Simulation summary

At the HSE06 level, the (101) surface of ScZrTe (P4/nmm) (10.9 Å film) (remark: doubtful: it includes the strain energy of another functional's geometry) shows a surface energy per unit area of 1.51 J/m². As measured, GaP0.5As0.5 (alloy, F-43m) has a smallest direct gap of 2.04 eV (polycrystal, 1e+17 carriers per cm³, 300 K, electroreflectance). At the LDA level, CuPt-ordered Ga2PAs shows a calculated direct gap E_g,dir of 0.974 eV.